Calculated properties

orthorhombic K2ZnGe2O6 (No. 20) by DFT-r2SCAN -> shear modulus 23 GPa, Young's modulus 60 GPa
hibonite (calcium hexaaluminate) by r²SCAN+rVV10 -> shear modulus 121 GPa, Young's modulus 307 GPa
orthorhombic Ca2Ru3Ir2B4 (No. 69) by DFT-r2SCAN -> shear modulus 84 GPa, Young's modulus 217 GPa
tetragonal MnIrO4 (No. 109) by DFT-r2SCAN -> shear modulus 112 GPa, Young's modulus 294 GPa
orthorhombic InAlSeS2 (No. 36) by r²SCAN+rVV10 -> shear modulus 21 GPa, Young's modulus 53 GPa
orthorhombic Ag2SiTe2Se (No. 36) by r²SCAN+rVV10 -> shear modulus 13 GPa, Young's modulus 36 GPa
monoclinic PrNdSb4 (No. 12) by DFT (LDA) -> shear modulus 32 GPa, Young's modulus 82 GPa
U2Ge3Si3 (Pmmm) by DFT-r2SCAN -> shear modulus 75 GPa, Young's modulus 181 GPa
orthorhombic ScTeS (No. 63) by r²SCAN+rVV10 -> shear modulus 26 GPa, Young's modulus 67 GPa
AcCuOS (P4/nmm) by DFT-r2SCAN -> shear modulus 40 GPa, Young's modulus 103 GPa
La4PdCu3 (Pmm2) by DFT-PBEsol -> shear modulus 13 GPa, Young's modulus 35 GPa
D03 TaW3 by DFT-r2SCAN -> shear modulus 128 GPa, Young's modulus 335 GPa
tetragonal ZnSb2 (No. 98) by r²SCAN+rVV10 -> shear modulus 22 GPa, Young's modulus 56 GPa
tetragonal Ce2NiRu3Si4 (No. 115) by DFT-r2SCAN -> shear modulus 79 GPa, Young's modulus 198 GPa
monoclinic Sr2BiTaO6 (No. 12) by DFT-r2SCAN -> shear modulus 53 GPa, Young's modulus 142 GPa
tetragonal TbCo9Si2 (No. 141) by DFT-r2SCAN -> shear modulus 60 GPa, Young's modulus 160 GPa
trigonal Ba3Lu2MoO9 (No. 164) by DFT-r2SCAN -> shear modulus 82 GPa, Young's modulus 206 GPa
trigonal La3TeS2 (No. 164) by r²SCAN+rVV10 -> shear modulus 37 GPa, Young's modulus 95 GPa
monoclinic Li2Al2CrSbO8 (No. 8) by r²SCAN+U -> shear modulus 102 GPa, Young's modulus 254 GPa
cubic LiCu2Si (No. 225) by DFT-r2SCAN -> shear modulus 64 GPa, Young's modulus 162 GPa
tetragonal BaAu2O4 (No. 88) by DFT-r2SCAN -> shear modulus 34 GPa, Young's modulus 92 GPa
CaRh2O4 (Pnma) by DFT-r2SCAN -> shear modulus 88 GPa, Young's modulus 230 GPa
orthorhombic TiPtSi (No. 62) by DFT-r2SCAN -> shear modulus 105 GPa, Young's modulus 268 GPa
orthorhombic ZrFeAl (No. 63) by DFT-r2SCAN -> shear modulus 79 GPa, Young's modulus 192 GPa